{"formula": "tetragonal IrPd2 intermetallic", "sg": "I4/mmm, #139", "xc": "revTPSS", "DOS near EF (about ±0.2 eV) [states/eV per atom]": 1.737, "⟨vF⟩ [10⁵ m/s]": 3.273}
{"formula": "PuRh3", "sg": "Pm-3m", "case": "+1.2% biaxial strain in the (111) plane", "xc": "PBEsol", "DOS near EF (about ±0.2 eV) [states/eV per atom]": 4.297, "⟨vF⟩ [10⁵ m/s]": 0.979, "strain energy [meV/atom]": 4.202, "avg. in-plane stress (+ = tension) [GPa]": 3.514}
{"formula": "rhombohedral hafnium gallium nitride (Hf2GaN)", "sg": "R-3m, #166", "xc": "TPSS", "DOS near EF (about ±0.2 eV) [states/eV per atom]": 0.356, "⟨vF⟩ [10⁵ m/s]": 5.257}
{"formula": "Ti6MoSb2", "sg": "P-62m", "xc": "r2SCAN", "DOS near EF (about ±0.2 eV) [states/eV per atom]": 0.881}
{"formula": "hexagonal barium gold copper arsenide (Ba2AuCuAs2)", "sg": "P-6m2, #187", "case": "at p = 6 GPa", "xc": "LDA", "DOS near EF (about ±0.2 eV) [states/eV per atom]": 0.108}
{"formula": "trigonal MoIrCuAl5 intermetallic", "sg": "P3m1, #156", "xc": "LDA", "DOS near EF (about ±0.2 eV) [states/eV per atom]": 0.565}
{"formula": "tetragonal vanadium selenide (V5Se4)", "sg": "I4/m, #87", "xc": "GAM", "DOS near EF (about ±0.2 eV) [states/eV per atom]": 0.781}
{"formula": "TaNbN2", "sg": "P3m1", "xc": "LAK", "DOS near EF (about ±0.2 eV) [states/eV per atom]": 0.208}